monoclinic CoNi2Ag3Al6 (Pm, #6) | hybrid DFT (HSE06) | enthalpy of formation: -0.30 eV atom⁻¹
tetragonal ordered Mg0.5Cd0.5SiAs2 (I-4, #82) | PBEsol+D3 | elastic stiffness c13: 60.80 GPa | elastic stiffness c33: 80.85 GPa | elastic stiffness c44: 44.18 GPa | Poisson's ratio (Voigt–Reuss–Hill average): 0.318 | aggregate compressional wave velocity V_P: 4.991 km/s | transverse sound velocity v_t of the polycrystalline aggregate: 2.579 km/s